{"formula": "Au(111) with 3.4 F/nm² on the terrace", "case": "etch step *AuF + *F → AuF2(g) (the Au is an adatom, and takes F from the terrace), 1.16 nm² slab cell", "xc": "transition-state theory on RPBE//r2SCAN+rVV10", "remark": "not checked against measurements; the products lie above the transition state", "log10 of the unimolecular rate constant in s⁻¹ at 25 °C, intermediate to transition state": 8.6, "log10 of the unimolecular rate constant in s⁻¹ at 250 °C, intermediate to transition state": 10.4, "log10 of the unimolecular rate constant in s⁻¹ at 600 °C, intermediate to transition state": 11.3}